Simulation summary

Within rMS-RPBEl, B4 Hf1 Ta1(11-20) surface (space group P6/mmm) (7.8 Å film) is found to have an electron work function of 4.67 eV.
Within DFT (r2SCAN), Hg2Zn3Te5 (space group Cm) is found to have an electron band mass of 0.06 m₀.
Si substituting for Ga (site 4 of 6) in Ga3P2As (space group P3m1) (1 in 18) was studied in hybrid DFT (HSE06) (remark: doubtful: it includes the strain energy of another functional's geometry), where its substitution energy E_sub equals 1.86 eV.
cadmium sulphide(11-20) surface (space group R3m) (8.2 Å film) was studied in PET-OMAD-S+D3(BJ) (machine-learned potential), where its γ_surf equals 0.62 J m-2.
Within hybrid DFT (HSE06), Bi2InFeO6 (space group R3) is found to have a calculated largest energy gap near the Fermi level of 3.180 eV, a calculated energy separation between the highest filled and lowest empty states of 3.180 eV and a largest atomic spin magnetic moment of 4.195 μB.
V_As^{0} (site 1 of 4) in As2 Ga3 P1 (space group P3m1) (36-atom cell) was studied in DFT (r2SCAN) (remark: doubtful), where its calculated largest energy gap near the Fermi level equals 0.260 eV.
Within DFT (r2SCAN), Bi1 Cd4 Na4 P2 Sb1 (space group Pm) is found to have a calculated band gap Eg of 0.00 eV.
Within DFT (r2SCAN), Fe5 Ga1 V4(110) surface (space group P4/mmm) (8.0 Å film) (remark: doubtful) is found to have a magnetic moment of 0.27 μ_B/atom.
Within DFT-PBEsol, Ni_Cu in Ag1 Cu1 In4 (space group Cccm) (1 in 6) is found to have a substitution energy E_sub of -0.33 eV.
Within hybrid DFT (HSE06), Bi2 S1 Sc2 Sr2(100) surface (space group I4/mmm) (12.2 Å film) is found to have an electron work function of 2.89 eV.
Within DFT-PBEsol, W_Nb^{0} in Nb1 W7 (space group R-3m) (32-atom cell) is found to have a near-Fermi-level density of states (DOS, window half-width ≈ 0.4 eV) of 0.429 states/eV per atom.
V_Te^{0} (6-fold site) in Ca6 La1 Te8 (space group I4/mmm) (30-atom cell) was studied in DFT (r2SCAN), where its mean outward relaxation of the nearest neighbours around the defect equals 0.186 Å and its greatest distance moved by any host atom equals 0.202 Å.
Au1 Pd1(100) surface (space group Pmma) (11.7 Å film) was studied in MACE-MPA-0 (machine-learned potential), where its γ_surf equals 1.03 J m-2.
Within MACE-MPA-0 (machine-learned potential), Pd_Pt in Al1 Cu2 Pt2 (space group R-3m) (1 in 14) is found to have a substitution energy E_sub of 0.09 eV.
Within r2SCAN+SOC, Ag1 Cu2 La8(010) surface (space group C2/m) (7.7 Å film) is found to have a near-Fermi-level density of states (DOS, window half-width ≈ 0.2 eV) of 1.254 states/eV per atom.
The (010) surface of In3Al2As4Sb (space group Imm2) (4.3 Å film) was studied in hybrid DFT (HSE06), where its electron affinity (EA) equals 3.41 eV.
Within DFT (r2SCAN), Al4 In2 N3 P3 (space group P1) is found to have a length of lattice vector a of 3.521 Å, a lattice constant b of 6.072 Å and a cell length c of 9.461 Å.
Within SCAN, As1 F10 Ge2 Sb1 (space group P1) is found to have a calculated band gap Eg of 4.62 eV.
Ag2 As1 Sb1 Sr1 (space group P4/nmm) was studied in MS1 (remark: doubtful), where its near-Fermi-level density of states (DOS, window half-width ≈ 0.2 eV) equals 0.395 states/eV per atom.
Ge1 Te2 Y3(010) surface (space group C2/m) (6.3 Å film) was studied in DFT-PBEsol, where its electron work function equals 3.47 eV.
Within hybrid DFT (HSE06), Ga1 Ni2 Y2 (space group Immm) (remark: doubtful: it includes the strain energy of another functional's geometry) is found to have a formation energy of -0.60 eV atom⁻¹.
Within SOGGA11, ordered SrCuSc0.5Al0.5N (space group Imma) (remark: doubtful: it includes the strain energy of another functional's geometry) is found to have a SrCuAlN–SrCuScN mixing energy (P4/nmm endmembers as reference) of 13.19 meV/atom.
Within revPBE0, ordered Sn0.5Ge0.5Se0.125S0.125Te0.75 (space group Pm) (remark: doubtful: it includes the strain energy of another functional's geometry) is found to have a Sn2Ge2STe3–Sn2Ge2SeTe3 mixing energy (R3m endmembers as reference) of -0.832 meV/atom.
Within DFT-PBEsol, As_Se (site 2 of 4) in Cd1 S2 Se4 Zn5 (space group P1) (1 in 8) (remark: doubtful: the moment doesn't fit the electron count, so bands are partly filled on this k-mesh) is found to have a total spin magnetic moment of the cell of 0.513 μB and a largest atomic spin magnetic moment of 0.113 μB.